Computed values

[PBE0-D3(BJ)] gaseous AuCl(SMe2): dipole moment = 8.33 D, highest occupied molecular orbital (HOMO) energy = -7.05 eV, calculated frontier orbital energy gap = 6.21 eV, zero-point vibrational energy = 207.4 kJ mol⁻¹, standard molar entropy S°_m(298 K) = 385 J/(mol K), harmonic frequency of the strongest IR band = 1462 cm⁻¹
[ωB97M-V without VV10//ωB97X-D3(BJ)] gaseous Nb(SH), name: (sulfanyl)niobium: dipole moment = 3.62 D
[PBE0-D3(BJ)] gaseous SF2: dipole moment = 0.98 D, highest occupied molecular orbital (HOMO) energy = -7.26 eV, calculated frontier orbital energy gap = 5.42 eV, zero-point vibrational energy = 12.2 kJ mol⁻¹, standard molar entropy S°_m(298 K) = 258 J/(mol K), harmonic frequency of the strongest IR band = 828 cm⁻¹
[ωB97M-V without VV10//ωB97X-D3(BJ)] gaseous Fe(C4H6), name: (butadiene)iron: dipole moment = 1.33 D